optB86b-vdW on r2SCAN geometries predicts that Hf migration by the vacancy mechanism in Ru2Al3 (space group I4/mmm) (on Al's site, paired with a vacancy of Al, rich limits set by the pure elements or spontaneous vacancies, ignoring other compounds) (remark: the same calculation in r2SCAN missed its lab check; a lower, disordered structure isn't counted; an upper bound; diffusion in real samples may be far faster) has an activation energy of diffusion with equilibrium vacancies, Ru-rich of 3.20 eV and an activation energy of diffusion with equilibrium vacancies, Al-rich of 4.31 eV.

RPBE on r2SCAN geometries predicts that vacancy-mediated Pd diffusion in molybdenum phosphide (MoP) (space group P6̄m2) (P sublattice, paired with V_P, rich limits at the elemental references or the onset of spontaneous vacancy formation, other compounds not considered) (remark: the same calculation in r2SCAN missed its lab check; diffusion in real samples may be far faster) has an activation energy of diffusion with equilibrium vacancies, Mo-rich of 3.10 eV and an activation energy of diffusion with equilibrium vacancies, P-rich of 4.36 eV.

optB86b-vdW on r2SCAN geometries predicts that Li migration by the vacancy mechanism in RhAl (space group Pm-3m) (on Al's site, paired with a vacancy of Al, rich limits set by the pure elements or spontaneous vacancies, ignoring other compounds) (remark: the same calculation in r2SCAN missed its lab check; may not be converged with the cell's size; diffusion in real samples may be far faster) has an activation energy of diffusion with equilibrium vacancies, Rh-rich of 2.26 eV and an activation energy of diffusion with equilibrium vacancies, Al-rich of 3.99 eV.

optB86b-vdW on r2SCAN geometries gives vacancy-mediated Mg diffusion in Au-Al compound AuAl₂ (space group Fm3̄m) (Al sublattice, paired with V_Al, rich limits at the elemental references or the onset of spontaneous vacancy formation, other compounds not considered) (remark: the same calculation in r2SCAN missed its lab check; diffusion in real samples may be far faster) an activation energy of diffusion with equilibrium vacancies, Au-rich of 1.98 eV and an activation energy of diffusion with equilibrium vacancies, Al-rich of 2.64 eV.